Calculated properties

A N-for-O substitution in Hf<sub>2</sub>CO (R-3m) (25% N substitution) was studied in DFT (LDA), where its density of electronic states g(E) within roughly 0.4 eV on either side of the Fermi level equals 0.273 states/eV per atom.
Zn2SeTe (P-4m2) was studied in SevenNet-l3i5 (machine-learned potential), where its G<sub>Hill</sub> equals 20.64 GPa, its Young's modulus (Voigt–Reuss–Hill average) equals 54.64 GPa, its C<sub>11</sub> equals 84.39 GPa, its C<sub>12</sub> equals 27.71 GPa, its C<sub>13</sub> equals 43.83 GPa and its C<sub>33</sub> equals 65.71 GPa.
Within PET-OMat-S (machine-learned potential), Al<sub>2</sub>InGa<sub>3</sub>N<sub>6</sub> (C2/m) is found to have a cell volume per atom of 9.9 Å^3/atom.
Within DFT-PBEsol, ordered CdSe<sub>0.5</sub>Te<sub>0.5</sub> (R3m) is found to have a unit-cell parameter a of 4.453 angstrom, a lattice constant c of 21.82 angstrom, a calculated density of 5.737 g/cm3, a mean distance to the closest neighbouring atom of 2.681 angstrom and a min. internuclear distance of 2.632 angstrom.
An atomically thin sheet of BiSbTe<sub>3</sub> was studied in DFT (LDA), where its electron affinity χ equals 4.80 eV.
Hf<sub>4</sub>TlSn<sub>2</sub> (Cmmm) was studied in PET-OMat-S (machine-learned potential), where its formation energy per atom equals 0.01 eV/atom.
Within DFT-PBE, the (11-20) facet of WC-type MoN (P-6m2) (5.7 Å thick film) is found to have a mean distance to the closest neighbouring atom of 2.089 angstrom, a vertical distance between the film's topmost and bottommost nuclei of 4.154 angstrom and a min. internuclear distance of 2.058 angstrom.
Within DFT-PBEsol, the (100) surface of alpha-cristobalite SiO2 (P41212) (7.5 Å film) is found to have an ionization potential (IP) of 7.98 eV. In the lab, SiO2 (amorphous) shows an ionisation energy of 9.4 eV.
The (100) facet of CoNiSi<sub>4</sub> (P4/nmm) (5.6 Å thick film) was studied in DFT-PBE, where its E<sub>vac</sub> − E<sub>F</sub> equals 4.90 eV.
Within SCAN, neutral Li in an interstitial position in In<sub>2</sub>GaAlO<sub>6</sub> (R3) (40-atom cell, chemical potentials of the pure elements) (remark: doubtful: it includes the strain energy of another functional's geometry) is found to have an E<sub>f</sub> of 0.41 eV.
Within DFT-PBE, Na<sub>3</sub>W<sub>5</sub> (R32) is found to have a cell volume per atom of 18.8 Å^3/atom.
An atomically thin sheet of WSSe (Cm) (2-layer slab) was studied in PBE+D3(BJ) (remark: doubtful), where its electron affinity χ equals 3.80 eV.